First-principles data

RuTeF (space group P3m1, No. 156) by DFT-LDA → net spin moment 0.3 μB per atom
AlTiGe (space group P-62m, No. 189) by rSCAN → net spin moment 0.2 μB per atom
Hf2SnVSe8 (space group P3m1) by vdW-DF-cx → net spin moment 0.1 μB per atom
V3Zr3SiAs2 (space group P-62m, No. 189), in the Zr3Ti3SiAs2 lattice by AM05 → net spin moment 0.4 μB per atom